{"formula": "SrEuIr4Ge4", "sg": "Cmmm", "xc": "DFT (PBEsol)", "lowest ω_opt(Γ) (< 0 if imaginary) [cm⁻¹]": 76.53}
{"formula": "D019 Fe3Ga", "xc": "PET-OMat-S (machine-learned potential)", "lowest ω_opt(Γ) (< 0 if imaginary) [cm⁻¹]": 129.4}
{"formula": "molybdenum(VI) oxide-II", "sg": "P2_1/m", "case": "+1.5% uniaxial strain along [001], other dimensions held", "xc": "rVV10", "lowest ω_opt(Γ) (< 0 if imaginary) [cm⁻¹]": 88.65}
{"formula": "SnGe3Se3Te", "sg": "Pm", "case": "-0.8% biaxial strain in the (001) plane", "xc": "rVV10", "lowest ω_opt(Γ) (< 0 if imaginary) [cm⁻¹]": 26.26}
{"formula": "CaMgK2I6", "sg": "Pm", "case": "on the lattice of CaMgTl2I6", "xc": "r2SCAN+rVV10", "lowest ω_opt(Γ) (< 0 if imaginary) [cm⁻¹]": 13.85}
{"formula": "YAlCO", "sg": "R-3m", "xc": "DFT (r2SCAN)", "lowest ω_opt(Γ) (< 0 if imaginary) [cm⁻¹]": 109.3, "average ε∞": 7.495, "zero-frequency electronic refractive index (directional average)": 2.738}
{"formula": "Mg4Te3Se", "sg": "Amm2", "xc": "DFT (PBEsol)", "lowest ω_opt(Γ) (< 0 if imaginary) [cm⁻¹]": 13.53, "average ε∞": 5.215, "zero-frequency electronic refractive index (directional average)": 2.284}
{"formula": "ZnPtAs", "sg": "F-43m", "case": "on the lattice of MgPtAs", "xc": "DFT (PBEsol)", "lowest ω_opt(Γ) (< 0 if imaginary) [cm⁻¹]": 113.4, "EPC constant λ": 0.963, "electron mean free path (EMFP) at 300 K [nm]": 3.716}
{"formula": "Pb6S3Se2Te", "sg": "P3m1", "xc": "DFT (r2SCAN)", "lowest ω_opt(Γ) (< 0 if imaginary) [cm⁻¹]": 19.94}
{"formula": "LaScO2Te", "sg": "I4mm", "xc": "DFT (LDA)", "lowest ω_opt(Γ) (< 0 if imaginary) [cm⁻¹]": 78.40}
{"formula": "W2NiAl3", "sg": "R-3m", "case": "-4.5% uniaxial strain along [0001]", "xc": "DFT (r2SCAN)", "lowest ω_opt(Γ) (< 0 if imaginary) [cm⁻¹]": 123.6}
{"formula": "MgAg2Sn", "sg": "P4/mmm", "xc": "DFT (r2SCAN)", "lowest ω_opt(Γ) (< 0 if imaginary) [cm⁻¹]": 70.27, "basal-plane resistivity due to electron-phonon scattering at 300 K [micro-ohm cm]": 7.672, "phonon-limited resistivity along the c axis at 300 K [micro-ohm cm]": 6.884, "EPC constant λ": 0.369, "electron mean free path (EMFP) at 300 K [nm]": 14.83}
{"formula": "Al2Ga2SbAs3", "sg": "Pmm2", "case": "+0.75% biaxial strain in the (001) plane", "xc": "DFT (r2SCAN)", "lowest ω_opt(Γ) (< 0 if imaginary) [cm⁻¹]": 60.79}
{"formula": "Mg5S2Se2Te", "sg": "R3m", "xc": "DFT (PBEsol)", "lowest ω_opt(Γ) (< 0 if imaginary) [cm⁻¹]": 29.12, "average ε∞": 4.793, "zero-frequency electronic refractive index (directional average)": 2.189}
{"formula": "TlSbF4", "sg": "C2", "xc": "DFT (r2SCAN)", "lowest ω_opt(Γ) (< 0 if imaginary) [cm⁻¹]": 43.43, "average ε∞": 2.827, "zero-frequency electronic refractive index (directional average)": 1.681}
{"formula": "CsPtH2", "sg": "Cmcm", "case": "on the lattice of FrPtH2", "xc": "HSEsol", "lowest ω_opt(Γ) (< 0 if imaginary) [cm⁻¹]": 10.17}